| Compound | Symmetry | System | Method | Result |
|---|---|---|---|---|
| Hf<sub>6</sub>CN<sub>2</sub> | P-31m | under biaxial strain of -1.5% in the (10-10) plane | SevenNet-0 (machine-learned potential) | energy relative to the unstrained cell 6.605 meV/atom; mean in-plane stress, positive in tension -4.596 GPa |
| Ti<sub>2</sub>Mo<sub>2</sub>Ru | I4/mmm | [100] axis strained by +2.4%, remaining dimensions unchanged | MACE-MPA-0 (machine-learned potential) | energy relative to the unstrained cell 10.93 meV/atom; uniaxial stress, positive in tension 9.260 GPa |
| K6ZnCdH10 | I-42m | -2% biaxial strain in the (001) plane | PET-OMat-S (machine-learned potential) | energy relative to the unstrained cell 1.327 meV/atom; mean in-plane stress, positive in tension -0.593 GPa |
| Sn<sub>5</sub>STe<sub>4</sub> | Imm2 | biaxially strained by +3% in the (100) plane, cell otherwise fixed | DFT (PBEsol) | energy relative to the unstrained cell 15.18 meV/atom; mean in-plane stress, positive in tension 2.474 GPa |